Simulation summary

Crystal, Theory, Remark, Result
"Zn0.625Cd0.375S0.625Se0.375/Hg0.3125Zn0.6875S0.6875Se0.3125 heterojunction, coherently strained to (110)-oriented ZnSe", HSE06 with spin–orbit coupling, -, conduction band offset ΔE_c (positive if lower in the first layer) -0.388 eV; valence band offset ΔE_v (positive if lower in the second layer) -0.158 eV; theoretical band gap E_g of the first layer 2.32 eV; theoretical band gap E_g of the second layer 1.77 eV
Li(110)/CuGaSe2(101) interface, r2SCAN+rVV10, this method failed a lab check: work of separation, work of separation (WoS) 1.64 J/m2
"Ge2As2Te5(0001) deposited on GaAs(111)A, coincidence cell 2", r2SCAN+rVV10 with HSE06 band edges, -, valence band offset ΔE_v (positive if lower in the substrate) -0.306 eV; conduction band offset ΔE_c (positive if lower in the substrate) -1.16 eV
InGaAs2(001)/WGe2 interface, r2SCAN with HSE06 band edges, this method failed a lab check: a barrier's change between two contacts on one III–V crystal; this method failed a lab check: a barrier's change between two nitrides or other such compounds on Si or Ge, electron injection barrier 0.0266 eV; hole injection barrier 0.492 eV
ScVO4(100)/TlInTe2(110) interface, r2SCAN+rVV10, -, work of separation (WoS) 0.296 J/m2; shortest interatomic distance across the interface 2.77 Å; interfacial dipole energy 0.472 eV
Au(111) on SrZnF4(101), r2SCAN+rVV10 with HSE06 band edges, this method failed a lab check: a barrier's change between two metals on one substrate, electron injection barrier 3.61 eV; hole injection barrier 4.04 eV
Ge2As2Te5(0001) deposited on Zr3GeO8(001), r2SCAN+rVV10 with HSE06 band edges, -, valence band offset ΔE_v (positive if lower in the substrate) 3.46 eV; conduction band offset ΔE_c (positive if lower in the substrate) -1.80 eV
Ge2Sb2Te5(0001) deposited on Cu2ZnSiS4(010), r2SCAN+rVV10 with HSE06 band edges, -, valence band offset ΔE_v (positive if lower in the substrate) 1.22 eV; conduction band offset ΔE_c (positive if lower in the substrate) -1.15 eV